Computed values

DFT-PBEsol run on hexagonal Sc2PBi in P6_3/mmc finished: heat of formation = -1.1 eV per atom